{"compound": "fluorinated (0001)-oriented alpha-phase Al2O3, fluorine areal density 10.2×10¹⁴ cm⁻²", "system": "top Al atom (originally bonded to 3 F and 3 O) carrying 2 HCOO (the surface has 2 F fewer), in a rebuilt form of the surface, 1.37 nm² cell", "method": "r²SCAN+rVV10", "remark": "the surface has many rebuilt forms, and lower ones may exist", "outward displacement Δz of the aluminum atom [Å]": 0.10}